Crystal	Space group	Case	Method	Remark	Substitutional energy [eV]
Rh7Ga	Fm-3m	In substituting for Ga, 1 in 4	MACE-MPA-0 (machine-learned potential)	-	0.7
monoclinic La₃Pd₄Ge₄	#12	Si substituting for Ge (5-fold site), 1-in-12 replacement	PET-MAD-S 1.6 (machine-learned potential)	-	-0.2
tetragonal Li₂BeSiTe₄	#82	Zn substituting for Li (site 1 of 2), 1-in-8 replacement	optB86b-vdW	doubtful: it includes the strain energy of another functional's geometry	2.1
Ca2SnO4	Pbam	Ga substituting for Sn, 1 in 8	HSE06	doubtful: it includes the strain energy of another functional's geometry	2.7
Fe5Si3	P63/mcm	Au substituting for Si, 1 in 12	AM05	doubtful: it includes the strain energy of another functional's geometry	3.7
rhombohedral MgHf₂C	#160	B substituting for C, 1-in-7 replacement	MS0	doubtful: it includes the strain energy of another functional's geometry	1.1
FrMnCl3	P63/mmc	Bi substituting for Mn, 1 in 6	BEEF-vdW	doubtful: it includes the strain energy of another functional's geometry	2.3
Y2RhSi3	P63/mmc	Ta substituting for Y (next to 12 Si), 1 in 8	optB88-vdW	doubtful: it includes the strain energy of another functional's geometry	2.8
monoclinic ScAlN₂	#6	Ge substituting for Al (site 3 of 4), 1-in-8 replacement	PBEsol	-	3.5
B3 BeTe	-	P substituting for Te, 1-in-27 replacement	mBEEF	doubtful: it includes the strain energy of another functional's geometry	1.3
triclinic Al₃NPAs	#1	C substituting for P (site 2 of 2), 1-in-8 replacement	PBEsol	doubtful: it includes the strain energy of another functional's geometry	1.3
orthorhombic Zn₂SiO₅	#44	Ga substituting for Si, 1-in-4 replacement	MACE-MPA-0+D3(BJ) (machine-learned potential)	-	4.3